DFT results

first intermediate in the aqueous cleavage of the Si-Si bond of Si(SiH3)2(OH)-SiH3 (a cluster model of silicon) by HF2⁻, 4 further explicit waters, etchant at 1 mol/L, associative path; at this point: adduct by B3LYP-D4/C-PCM => d(Si–Si) for the bond to the leaving group 2.350 Å, interatomic distance between Si and F in the new bond 1.851 Å, angle subtended at the central atom by the added group and the leaving group 86 deg
second transition state in the aqueous oxidation of the Si-Si bond of SiHF-Si on an edge of a ten-atom cage cut from silicon and capped with H, as on a (100) face (a cluster model of silicon) by peracetic acid, 3 further explicit waters, etchant at 1 mol/L, multistep oxidation; at this point: Si-O forms, Si-Si breaks, O-O breaks and 2 H transfers by B3LYP-D4/C-PCM (remark: a structure keeps a stray imaginary mode) => d(Si–Si) for the bond to the leaving group 2.450 Å, abs(ν_imag) 479 cm^-1